DFT (PBEsol) predicts that CaBa3 (Fm-3m) has a bulk modulus of 10 GPa. PET-OMat-S (machine-learned potential) gives YCu2Ag2Zn2 (Imm2) a bulk modulus of 92 GPa.